Calculated properties

PrGdOs$_2$P$_2$O$_2$ (space group P4mm, tetragonal) was studied in r²SCAN, where its net moment μ$_{net}$ not counting the praseodymium 4f electrons equals 0.00 μB per formula unit. Within r²SCAN, Li$_2$CePrO$_2$Te$_2$ (space group P4mm, tetragonal) is found to have a net moment μ$_{net}$ not counting the praseodymium 4f electrons of 0.00 μB per formula unit.